Simulation summary

| Formula | Space group | Case | Theory | Remark | Result |
|---|---|---|---|---|---|
| AlAs | - | boron replacing arsenic, charge state 0, 2 unpaired spins, defect concentration 1e20 cm⁻³ | PBEsol (partly with r2SCAN force constants) + T-matrix and Boltzmann transport | the same calculation in r2SCAN missed its lab check; leaves out scattering by the defect's spin or reorientation; rough, as its electronic state depends on the k-points; sensitive to a small gap between the defect's levels | average phonon-defect relaxation rate 1/τ at 0.5 THz, force-constant change only 0.13 ns⁻¹; average phonon-defect relaxation rate 1/τ at 1 THz, force-constant change only 3.1 ns⁻¹; average phonon-defect relaxation rate 1/τ at 1.5 THz, force-constant change only 31 ns⁻¹; average phonon-defect relaxation rate 1/τ at 2 THz, force-constant change only 81 ns⁻¹; average phonon-defect relaxation rate 1/τ at 3 THz, force-constant change only 94 ns⁻¹; average phonon-defect relaxation rate 1/τ at 4 THz, force-constant change only 58 ns⁻¹ |
| wurtzite ZnO | P63mc | interstitial As, charge +3, no free-carrier scattering, 1e20 defects/cm³ | r2SCAN + T-matrix and Boltzmann transport | this method missed its lab check on dopants that give free carriers; the defect's scattering is probably a little low; its structure depends on the supercell's size | average phonon-defect relaxation rate 1/τ at 1.5 THz, force-constant change only 100 ns⁻¹; average phonon-defect relaxation rate 1/τ at 2 THz, force-constant change only 77 ns⁻¹; average phonon-defect relaxation rate 1/τ at 3 THz, force-constant change only 150 ns⁻¹; average phonon-defect relaxation rate 1/τ at 4 THz, force-constant change only 160 ns⁻¹ |
| GaInO4Zn | R3m, No. 160 | iridium replacing zinc, ordered model, q = +3, n_def = 1×10²⁰ cm⁻³, without phonon-carrier scattering | HSE06 (partly with r2SCAN force constants) + T-matrix and Boltzmann transport | the same calculation in r2SCAN missed its lab check on dopants that give free carriers; the defect's scattering is probably a little low; the real, disordered material conducts heat much less well | average phonon-defect relaxation rate 1/τ at 0.5 THz, force-constant change only 0.041 ns⁻¹; average phonon-defect relaxation rate 1/τ at 1 THz, force-constant change only 0.95 ns⁻¹; average phonon-defect relaxation rate 1/τ at 1.5 THz, force-constant change only 8.0 ns⁻¹; average phonon-defect relaxation rate 1/τ at 2 THz, force-constant change only 52 ns⁻¹; average phonon-defect relaxation rate 1/τ at 3 THz, force-constant change only 81 ns⁻¹; average phonon-defect relaxation rate 1/τ at 4 THz, force-constant change only 110 ns⁻¹ |
| InP | - | arsenic interstitial, 1 × 10²⁰ cm⁻³ neutral defects, each with 1 unpaired spin | r2SCAN + T-matrix and Boltzmann transport | this method missed its lab check; leaves out scattering by the defect's spin or reorientation; its structure depends on the supercell's size | average phonon-defect relaxation rate 1/τ at 0.5 THz, force-constant change only 0.46 ns⁻¹; average phonon-defect relaxation rate 1/τ at 1 THz, force-constant change only 41 ns⁻¹; average phonon-defect relaxation rate 1/τ at 1.5 THz, force-constant change only 86 ns⁻¹; average phonon-defect relaxation rate 1/τ at 2 THz, force-constant change only 74 ns⁻¹; average phonon-defect relaxation rate 1/τ at 3 THz, force-constant change only 47 ns⁻¹ |